| Formula | Space group | Method | Result |
|---|---|---|---|
| Co9FeIn2N3 | P-3m1 | MS-B86bl | volume per atom 10.9 Å³ per atom |
| GeTe | Pm-3m | HSE06 hybrid DFT | density of states N(E) averaged over approximately EF ± 0.2 eV 0.505 states/eV per atom; mean carrier speed at the Fermi energy 11.30 10⁵ m/s |